Computed values

ωB97X-D3(BJ) run on vapor-phase abstraction reaction of Al(CH3)3 with oxygen atoms producing Al(CH2)(CH3)2 and OH finished: q_Hirshfeld(Al) in product 1 = 0.56 e, length of the newly formed O–H bond in the second product = 0.98 Å, Mayer bond index for the O-H bond formed in the second product = 0.99, O Hirshfeld charge (product 2) = -0.17 e